First-principles data

[PBEsol ΔSCF on r2SCAN+rVV10 geometries] bare InP(110) surface, F atom (bonded to In of the surface; one of 2 alike) of reacted SF6 (split into F3S (with no bond to the surface), 2 × F (on In) and F (on P)), coverage 0.68 per nm² (remark: not checked against measurements; other products may be lower): core-level F 1s binding-energy shift (relative to F bonded to S in gaseous SF6) = -5.84 eV
[DD-PBE0 on HSE06 geometries] corundum (alumina), calcium–copper defect pair (Ca_Al–Cuᵢ), charge +1, spin 1/2, about C1 symmetry, nucleus: Cu with 6 O at 1.86 to 2.03 Å and 2 Al at 2.23 to 2.27 Å, part of the defect and with the most spin (remark: transition-metal guests' couplings missed their lab check; the orbital term is left out, and may be large): axial ⁶³Cu hyperfine coupling b (A∥ = a + 2b) = 298 MHz
[HSE] CdI2-type hafnium disulfide, platinum interstitial (Ptᵢ) (remark: a lower state may be missing; not converged with the cell's size; spin-orbit coupling matters here, and is left out; less sure for a partly filled d or f shell; this method missed its lab check): transition level above valence band (+3/+2) = 0.44 eV, transition level below conduction band (+3/+2) = 1.42 eV
[harmonic transition-state theory on rev-vdW-DF2] Ta(CH₃O)₅(NH)* → Ta(CH₃O)₅* + NH* on the N-terminated ε-TaN(101̄1) surface (remark: this method missed its lab check on barriers; a much lower path may exist): log10 of the forward rate constant in s⁻¹ (200 °C) = -5.2, log10 of the forward rate constant in s⁻¹ (300 °C) = -1.8, log10 of the forward rate constant in s⁻¹ (400 °C) = 0.6, log10 of the backward rate constant in s⁻¹ (300 °C, per site at unit coverages) = -11.1
[HSE06-D3(BJ)//r2SCAN+rVV10] bare (110) surface of GaAs, etch step (*As)2(*AsH)GaCl → the surface without it + GaCl(g) (GaCl leaving; once the site has reacted with 1 HCl), 1.35 nm² cell (remark: not checked against measurements; a spin crossing wasn't calculated; it's only for a move to another site; the saddle may be that of another motion): overall barrier (largest rise from any state to a later one, desorption included) = 3.05 eV
[PBEsol ΔSCF on r2SCAN+rVV10 geometries] α-cristobalite SiO2(101) with 4.9 F per nm², N atom (in C2H6N; bonded to 2 C, and to Si of the surface) of reacted Zr(NMe2)4 (split into C6H18FN3Zr (with F from the slab, on O and Si) and C2H6N (on Si)), coverage 0.61 per nm² (remark: its lab check passed, but had no case like this; other products may be lower): core-level N 1s binding energy (from the vacuum level of the adsorbate-free surface, calibrated to one measured line) = 405.22 eV
[r2SCAN ΔSCF] amorphous oxide of In and Ga in the atomic ratio 1:5, O atom (neighbours Ga at 1.93 Å (which has 5 O), Ga at 1.95 Å (5 O), In at 2.08 Å (5 O), Ga at 2.29 Å (5 O); 2.43 Å from the defect) at interstitial H (charge -1; as H on metal; nearest metals Ga at 1.5 Å, In at 2.2 Å, Ga at 2.7 Å, Ga at 3.1 Å and Ga at 3.2 Å) (remark: not checked against measurements; a learned potential made the glass; usually not the lowest form at this charge; without the cell's charged background, about 0.2 eV higher per unit of positive charge): core-level O 1s binding-energy shift (relative to its element's mean in the defect-free film) = -0.58 eV
[ωB97M-V/SMD//B3LYP-D4] the second intermediate in the aqueous cleavage of the Ge-Se bond of GeH2(OH)-SeGeH3 (a cluster model of GeSe) by acid hydrolysis with H3O⁺, 3 further explicit waters, etchant at 1 mol/L, associative path; at this point: adduct: Ge-Se Wiberg bond order (bond to the leaving group) = 0.29, intrinsic atomic orbital charge on the central Ge = 1.09 e, intrinsic atomic orbital charge on the leaving Se = -0.13 e
[PBEsol on r2SCAN geometries] ScAl in #221, vacancy-mediated bismuth diffusion, on Al's site, paired with a vacancy of Al (remark: the same calculation in r2SCAN missed its lab check; the whole cell distorts, so it may depend on the cell's size; an upper bound): activation energy of diffusion at a fixed vacancy concentration = 2.19 eV
[optB88-vdW//rev-vdW-DF2] O₂ on Rh(111) with 3.0 preadsorbed PF₃ per nm², 1.01 nm² cell (remark: the same calculation in rev-vdW-DF2 missed its lab check on clean surfaces): adsorption energy (negative if bound) = -1.74 eV
[r2SCAN+rVV10//rev-vdW-DF2] the reaction 5 Al(CH3CH(CH2)CH3)3(g) + Ti(N(CH3)2)2Cl2(g) → Al3Ti(s) + 2 AlCl(g) + 15 CH3C(CH2)CH3(g) + 2 CH3NCH2(g) + 17/2 H2(g) (remark: this method missed its lab check, putting depositions too far uphill): electronic reaction energy = 18.12 eV, reaction free energy with each gas at 1 bar (200 °C) = 0.58 eV, reaction free energy with each gas at 1 bar (300 °C) = -2.52 eV, reaction free energy with each gas at 1 bar (400 °C) = -5.64 eV
[RPBE] Co diffusion along the Σ13 (510)[001] symmetric tilt grain boundary in fcc Cu (remark: the same calculation in r2SCAN missed its lab check): energy of the substitutional Co above the most stable state of Co there = 0.00 eV, energy of the pair of substitutional Co and a vacancy on Cu sites above the most stable state of Co there = 0.15 eV, energy of the Co interstitial or interstitialcy above the most stable state of Co there = 0.12 eV
[LAK on r2SCAN geometries] amorphous InGaZnO4, metal with the most spin at an O vacancy holding one H (charge 0; with one electron trapped on metals) (remark: not checked against measurements; a learned potential made the glass; the isotropic part lacks core polarization; such forms are almost never the stable ones; some sites may ionize in a larger cell; some sites have a separate and much higher structure than the next lower charge's): isotropic ⁶⁷Zn hyperfine coupling (mean over 4 sites where that is Zn) = 318 MHz, isotropic ⁶⁷Zn hyperfine coupling (lowest of 4 sites where that is Zn) = 120 MHz, isotropic ⁶⁷Zn hyperfine coupling (highest of 4 sites where that is Zn) = 403 MHz, scatter (1σ) of the isotropic ⁶⁷Zn hyperfine coupling (over 4 sites where that is Zn) = 134 MHz
[rev-vdW-DF2] the reaction AlH(CH3)2* → AlH(CH3)* + CH3* on Al/Sc-terminated Al3Sc(111) precovered with 8.6 CH3 per nm², 1.16 nm² cell (remark: this method missed its lab check on clean surfaces' barriers; it binds differently on the clean surface): energy of the transition state less that on the clean surface, both relative to the gas = 2.09 eV
[LDA + Kubo-Greenwood on PBEsol geometries] amorphous Ni45Al30C25, melt-quenched, atoms at rest (remark: the same calculation in r2SCAN missed its lab check on glasses; some light atoms bonded to each other; not fully relaxed; a learned potential made the glass): residual resistivity = 193 μΩ cm
[HSE06 on r2SCAN geometries] amorphous form of In₂O₃, In atom (bonded to 6 O; 2.54 Å from the defect) at interstitial H (charge +1; as a hydroxyl; nearest metals In at 2.5 Å, In at 2.6 Å, In at 2.6 Å, In at 3.0 Å and In at 3.4 Å) (remark: such values missed their lab check, which had only other elements; a learned potential made the glass; the sign means little, as η is near 1): quadrupole coupling C_Q of ¹¹⁵In = -64 MHz
[RPBE on r2SCAN+rVV10 geometries] lone Sr atom on free-standing trigonal-prismatic (1H) monolayer MoS₂ with two O replacing the stacked S pair of one column (remark: the same calculation in r2SCAN+rVV10 missed its lab check; may not be converged): binding energy (at its deepest site, against the free atom, positive if bound) = 1.26 eV, energy relative to the free atom (at the transition state for passing through) = 6.06 eV, energy relative to an adatom on the pristine sheet (at its deepest site) = -0.56 eV, energy relative to an adatom on the pristine sheet (at the transition state for passing through) = 6.76 eV
[HSE06 on r2SCAN+rVV10 geometries] Al-doped polar orthorhombic HfO₂ (Pca2₁) with Al on 12.5% of cation sites and charge-compensating vacancies on 3.12% of O sites, clamped to the polar phase's (111) plane at 0% biaxial strain, in its own lowest orientation, one quasi-random Hf28Al4O62 cell (remark: not checked against measurements; a more distorted form of the stress-free polar phase is lower): highest filled level relative to the polar Pca21 film's (aligned at the anions) = 0.00 eV, lowest empty level relative to the polar Pca21 film's (aligned at the anions) = 0.00 eV
[HSE] wurtzite aluminum nitride, iridium-for-aluminum substitution (Ir_Al), charge -2, spin 1, about C3v symmetry, nucleus: Al with 4 N at 1.83 to 1.93 Å, 3.09 Å from the atom with the most spin, mean of 6 alike: quadrupole coupling eQVzz/h of ²⁷Al = -7.05 MHz, field-gradient asymmetry η = 0.40, net spin on the atom (in its Voronoi cell) = 0.014 electrons, net d spin on the atom (in its PAW sphere) = 0.003 electrons
[r2SCAN+rVV10] Sc-doped polar orthorhombic HfO₂ (Pca2₁) with Sc on 6.25% of cation sites and charge-compensating vacancies on 1.56% of O sites, clamped to the polar phase's (001) plane at +2% biaxial strain, in its own lowest orientation, one quasi-random Hf30Sc2O63 cell (remark: not checked against measurements): shortest edge of the pseudocubic cell = 4.961 Å, middle edge of the pseudocubic cell = 5.119 Å, longest edge of the pseudocubic cell = 5.329 Å
[r2SCAN on r2SCAN+rVV10 geometries] hydroxylated monoclinic HfO2(-111), with 2.3 terminal OH and 2.3 bridging OH per nm², surface O atom (bonded to 3 Hf, and to Si of the adsorbate; 1.4 Å below the adsorbate-free surface's top heavy atom) beside the adsorbed product of the step O-SiH2(NEt2)* + H2O → O-SiH2(OH)* + HNEt2 (earlier: SiH2(NEt2)2 binds at O-H and loses NEt2 as HNEt2), coverage 0.76 per nm² (remark: the product may have lower forms): Bader charge of O (ground state) = -1.48 e, Bader charge of O (with the core hole, counting its charge) = -0.89 e
[HSE] Si dangling bond (backed by three Si) with added H near the interface of HfO2/SiO2 on Si(001), 0.6 Å into the Si from interface 1, the upper (001) face of Si against SiO2 (remark: one site in one model; a lower structure may be missing; this method missed its lab check): passivation reaction energy (negative if exothermic) exchanging atoms with H2 molecules (Fermi level at mid-gap of Si) = -1.19 eV
[GGA-PBEsol] (110)-oriented silicon with hydrogen surface termination outside the reaction site, band of the rock of GeH2 bonded to Ge and Si (mixed with the rock of GeH3 bonded to Ge; one mode per cell) at the reacting site after the step Ge2H6(g) → Ge2H5* + H* (at two bonded surface atoms (bare Si and bare Si)), 1.3 nm² cell (remark: the product may have lower forms; less sure, as it couples to atoms that were held): harmonic wavenumber = 307 cm-1
[r2SCAN+rVV10] missing Se atom near the interface between an amorphous Al₂O₃ overlayer and monolayer WSe₂, 1.5 Å into the monolayer WSe2 from interface 2, at a site bonded to 3 W, Fermi level at the VBM of monolayer WSe2, against trigonal Se (remark: one site in one model; not checked against measurements): formation energy (charge 0) = 3.07 eV, formation energy (charge -1) = 4.11 eV